First-principles data

1. Ca₃Fe₂Cu₂As₄ [Pm, No. 6]: DFT-r2SCAN formation energy -0.7 eV/atom
2. Mn₅AgAs₂ [Pmmn, No. 59]: r2SCAN+rVV10 volume 16 Å³/atom